[r²SCAN+rVV10] OSG network (SiCOH) of composition Si₂₇C₁₈O₄₅H₅₄ with 1.5 silicon atoms per CH3 group, reaction Si-O + HCl → Si-Cl + H-O of one molecule with one Si-O bond, with the unreacted molecule next to a single site chosen for low TS energy (bond length 1.63 Å, attacked Si bound to 3 O and 1 C, leaving O bound to 2 Si at 140° to the bond) (remark: the glass is a bond-switching model): Bader charge of the attacked Si = 3.15 e, Bader charge of the leaving O = -1.64 e, Bader charge of the molecule's Cl = -0.37 e, Bader charge of the transferred H = 0.35 e